Computed values

Cd$_2$Pb$_2$As$_3$N (C2), face: (1 0 0) by a learned potential, on slabs that it relaxed and DFT didn't → mean surface energy γ of the equilibrium morphology (slabs relaxed by ML force field, not by DFT) 0.53 J m-2, Wulff area fraction of the main facet family from slabs relaxed with a machine-learning potential but not with DFT 24 %, flatness of the equilibrium crystal shape from slabs relaxed with a machine-learning potential rather than DFT 1.125, Wulff shape elongation (MLIP-relaxed slabs, no DFT relaxation) 1.08, ECS sphericity from MLFF-relaxed slabs without DFT relaxation 0.95, area fraction of {100} facets in the Wulff shape (MLIP-relaxed slabs, no DFT relaxation) 17 %
RuAsTe (P21/c) by r²SCANh → V/N 20 Å^3/atom